PET-MAD-S 1.6 (machine-learned potential) gives NbW2Mo3 in C2/m, monoclinic a shear modulus (Hill average) of 94.35 GPa and a Young's modulus (Hill average) of 242.5 GPa. PBEsol predicts that In2GaN3 in Imm2, orthorhombic (remark: without LO-TO splitting) has a top optical phonon of 614 cm⁻¹. PET-OMat-S (machine-learned potential) gives Ge2SbPO in Cm, monoclinic a volume of 24 Å³ per atom. PBE predicts that ReSTe in P63mc, hexagonal has a density of states within about 0.2 eV of the Fermi level of 0.781 states/eV per atom.